First-principles data

c-indium(III) oxide, substitutional Rh impurity at the In site (Rh_In), charge +1, spin 1/2, on the In site with 6 O at a mean 2.18 Å, about Ci symmetry, nucleus: In with 6 O at 2.11 to 2.29 Å, 3.34 Å from the atom with the most spin, mean of 2 alike / PBEsol on HSE06 geometries (remark: the sign means little, as η is near 1) / CQ(¹¹⁵In): -142 MHz